Computed values

formula  space group  theory  remark  formation energy [eV/atom]
Cd2InAlO5  P63/mmc  r2SCAN  -  -1.89
NbMoS2Se2  P-6m2  PET-OMat-S (machine-learned potential)  doubtful: it includes the strain energy of another functional's geometry  -0.83
ZrVTi2Si4  Pmm2  r2SCAN+rVV10  doubtful: it includes the strain energy of another functional's geometry  -0.48
HfGeSi  C2/c  PBEsol  -  -0.57